Simulation summary

According to r²SCAN on HSE06 geometries, the tungsten-scandium pair (W_Hf–Sc_Hf) in baddeleyite-type HfO₂ (charge -1, spin 1, about C1 symmetry, nucleus: Hf with 7 O at 2.04 to 2.25 Å, 3.42 Å from the atom with the most spin) (remark: hardly checked against measurements for such a metal; the isotropic part lacks core polarization) has a ¹⁷⁷Hf Fermi contact hyperfine interaction of 7.90 MHz and a dipolar ¹⁷⁷Hf hyperfine coupling constant T (A∥ = a_iso + 2T) of 0.22 MHz.